DFT results

We ran r2SCAN on the Zr-Mn-Fe compound Zr5MnFe4 (#123) (remark: metallic, and in good metals electrons carry most of the heat) and found that its Pugh's ratio B/G is 2.40, its longitudinal acoustic velocity is 4.84 km s⁻¹, its transverse sound velocity is 2.51 km s⁻¹, its average sound speed v_avg is 2.81 km s⁻¹, its Debye temperature θ_D is 326 K and its glass limit of κ_lat is 0.84 W/m·K.
We ran r2SCAN on the La-Ir-Ag compound La3IrAg2 (#65) and found that its V/N is 26 Å^3/atom.
When the Zr-Ni compound Zr2Ni (#62) is calculated with r2SCAN, the principal component of the electric field gradient at the nickel site is 2.84 ×10²¹ V/m², the Ni quadrupolar asymmetry parameter η_Q is 0.82, the magnitude of e²qQ/h at the Ni site is 11.1 MHz and the highest-frequency Ni NQR line is 6.16 MHz.
We ran r²SCAN+rVV10 shifted to the HSE06 gap on C2H18CdN2O12S2 (#2) and found that its refractive index at 589 nm in a direction 17° from the b axis is 1.54, its RI at 589 nm (vibration direction 37° from a) is 1.56 and its refractive index (589 nm, 26° from c) is 1.56.
We ran r²SCAN+rVV10 on KTc2O2F9 (#13) and found that its mean atomic spin moment of technetium including its induced spin density is 1 Bohr magnetons.
We ran r2SCAN on the Sr-Y-In compound SrY2In3 (#123) and found that its unscreened Drude ħω_p is 3.64 eV, its smallest eigenvalue of the unscreened plasma frequency tensor is 2.37 eV, its energy of the lowest plasmon mode is 11.80 eV, its −Re(ε)/Im(ε) at a wavelength of 633 nm is 0.22, its α_s (opaque sample) is 40 % and its visible light transmittance of a 10 nm film is 22 %.
We ran r2SCAN on the Sc-Rh-Al compound Sc6RhAl3 (#11) and found that its net spin moment is 0.0 μ_B/atom.
When lithium thallium bismuth sulfide (Li2TlBi3S6) (#12) is calculated with r2SCAN, the V/N is 24 Å^3/atom.
When Ag2PdGeSe4 (#82) is calculated with r²SCAN+rVV10, the unscreened Drude ħω_p is 2.65 eV, the energy of the lowest plasmon mode is 14.39 eV, the α_s (opaque sample) is 62 %, the visible light transmittance of a 10 nm film is 65 %, the bandwidth of hyperbolic dispersion is 0.00 eV and the average interband dielectric loss factor ε″ over the 800–2500 nm band is 14.
We ran r²SCAN+U+rVV10 on Tl2MnCl2F2 (#139) and found that its minimum Mn–F interatomic distance is 2.18 Å, its minimum Mn–Cl interatomic distance is 2.53 Å and its minimum Tl–F interatomic distance is 2.98 Å.
When NaCeP2O7 (#62) is calculated with r²SCAN+U shifted to the HSE06 gap, the refractive index along the a axis at 589 nm is 1.61, the refractive index along the b axis at 589 nm is 1.62 and the refractive index for 589 nm light polarised parallel to the c-axis is 1.61.
When yttrium manganese sulfide (YMn4S8) (#166) is calculated with r2SCAN, the Y 4d partial density of states at the Fermi level per eV per Y atom is 0.15, the Mn 3d partial density of states at the Fermi level per eV per Mn atom is 0.51 and the S 3p partial density of states at the Fermi level per eV per S atom is 0.43.
We ran r2SCAN on the Mg-Ga-Al compound MgGa3Al (#64) and found that its smallest gallium–gallium separation d_min is 2.58 Å, its minimum Ga–Al interatomic distance is 2.63 Å and its minimum Mg–Ga interatomic distance is 2.81 Å.
We ran r2SCAN on Ti5NbRh4 (P4/mmm) and found that its unscreened Drude ħω_p is 4.24 eV, its smallest eigenvalue of the unscreened plasma frequency tensor is 2.11 eV, its energy of the lowest plasmon mode is 11.11 eV, its α_s (opaque sample) is 40 %, its visible light transmittance of a 10 nm film is 26 % and its bandwidth of hyperbolic dispersion is 0.00 eV.
We ran HSE06 on silver fluoride (Ag2F3) (#167) and found that its calculated electronic band gap is 0.0 eV.
We ran r2SCAN on platinum silicide (Pt3Si) (#127) and found that its minimum Pt–Si interatomic distance is 2.42 Å.